{"compound": "w-aluminum nitride", "system": "(Be(Al) + Ti(Al)) complex, charge -1, spin 1/2, about Cs symmetry, nucleus: Al with 4 N at 1.85 to 1.90 Å, 3.22 Å from the atom with the most spin, mean of 2 alike", "method": "PBEsol on HSE06 geometries", "remark": "the sign means little, as η is near 1", "quadrupole coupling eQVzz/h of ²⁷Al [MHz]": -2.20}
{"compound": "theta-alumina", "space_group": "C2/m", "system": "(Ga(Al) + N(O)) complex, charge 0, spin 1/2, on the Al site with 4 O at a mean 1.77 Å and the O site with 3 Al at a mean 1.79 Å, about C1 symmetry, nucleus: Al with 3 O at 1.75 to 1.79 Å and 1 N at 1.82 Å, 1.82 Å from the atom with the most spin", "method": "PBEsol on HSE06 geometries", "quadrupole coupling eQVzz/h of ²⁷Al [MHz]": 5.06, "net spin on the atom (in its Voronoi cell) [electrons]": 0.005}